1. cubic AlLaO6SrTi(211) [F-43m]: r2SCAN surface energy σ 1.52 J m⁻²
2. rock-salt MgTe(100): r2SCAN+rVV10 surface energy σ 0.41 J m⁻²